{"compound": "ordered FeGa0.2Al0.8", "space_group": "P4/mmm", "system": "(1 1 0)-oriented surface, 4.0 Å film", "method": "r²SCAN", "remark": "doubtful", "work function [eV]": 4.51}
{"compound": "Rh4Ni5", "space_group": "I4/mmm", "system": "(1 0 0)-oriented surface, 11.6 Å film", "method": "PBEsol", "work function [eV]": 4.53}
{"compound": "ScV2B6", "space_group": "P6/mmm", "system": "(10-10)-oriented surface, 18.1 Å film", "method": "r²SCAN+D3(BJ)-ATM", "work function [eV]": 5.49}
{"compound": "Au3Ge2", "space_group": "P-1", "system": "(010) surface, 10.5 Å film", "method": "LDA", "work function [eV]": 4.80}
{"compound": "Ca2VIr3", "space_group": "P6_3/mmc", "system": "(10-10)-oriented surface, 9.5 Å film", "method": "r²SCAN+SOC", "work function [eV]": 3.09}
{"compound": "LaRuIn", "space_group": "P-62m", "system": "(10-10)-oriented surface, 19.3 Å film", "method": "vdW-DF-cx", "work function [eV]": 2.11}
{"compound": "Mg5Cu", "space_group": "P-62m", "system": "(10-10)-oriented surface, 9.2 Å film", "method": "PBEsol", "work function [eV]": 3.51}
{"compound": "Y5Au4Al", "space_group": "P4/mmm", "system": "(1 1 0)-oriented surface, 5.0 Å film", "method": "PBEsol", "work function [eV]": 3.34}
{"compound": "Co2PtNi", "space_group": "I4/mmm", "system": "(1 0 0)-oriented surface, 5.4 Å film", "method": "WC", "work function [eV]": 4.80}
{"compound": "BaZn2Si2", "space_group": "I4/mmm", "system": "(1 0 0)-oriented surface, 4.4 Å film", "method": "r²SCAN", "work function [eV]": 2.92}
{"compound": "Bi2Sb2Se3Te3", "system": "As substituting for Se (3-fold site) in a sheet, 1 in 6", "method": "r²SCAN", "remark": "doubtful", "work function [eV]": 5.40}
{"compound": "In3GaSe3S", "system": "Pb substituting for Ga in a sheet, 1 in 4", "method": "r²SCAN", "work function [eV]": 5.11}
{"compound": "Nb8Fe", "space_group": "Fmmm", "system": "(0 1 0)-oriented surface, 9.7 Å film", "method": "TASK", "work function [eV]": 3.41}
{"compound": "AgCuO2", "space_group": "P2_1/c", "system": "(0 0 1)-oriented surface, 7.2 Å film", "method": "PBEsol", "work function [eV]": 5.49}
{"compound": "LaCu2P2", "space_group": "P-3m1", "system": "(10-11)-oriented surface, 12.1 Å film", "method": "HSE06", "work function [eV]": 4.23}
{"compound": "Sr2Pd2Ga", "space_group": "Fdd2", "system": "(1 0 0)-oriented surface, 10.1 Å film", "method": "PBEsol", "work function [eV]": 2.95}
{"compound": "Nb3W", "space_group": "R-3m", "system": "(0001)-oriented surface, 3.7 Å film", "method": "LDA", "work function [eV]": 3.53}
{"compound": "TiTaMo2", "space_group": "Cmcm", "system": "(0 0 1)-oriented surface, 9.0 Å film", "method": "r²SCAN", "work function [eV]": 4.64}
{"compound": "LaRhSn2", "space_group": "Cmcm", "system": "(001) surface, 6.9 Å film", "method": "r²SCAN", "work function [eV]": 4.02}
{"compound": "NbMo2Se4Te2", "space_group": "Cm", "system": "sheet, 1 layer", "method": "vdW-DF", "work function [eV]": 5.12}
{"compound": "Mn2AlSi", "space_group": "P4/mmm", "system": "(1 1 0)-oriented surface, 8.1 Å film", "method": "r²SCAN", "work function [eV]": 4.63}
{"compound": "Y5GaAl4", "space_group": "P4/mmm", "system": "(110) surface, 10.1 Å film", "method": "r²SCAN", "work function [eV]": 3.30}
{"compound": "CaCu2Zn2", "space_group": "I4/mmm", "system": "(100) surface, 6.2 Å film", "method": "HSEsol", "work function [eV]": 3.64}
{"compound": "MgZrPdAg", "space_group": "F-43m", "system": "(1 1 0)-oriented surface, 9.3 Å film", "method": "PBEsol", "work function [eV]": 3.94}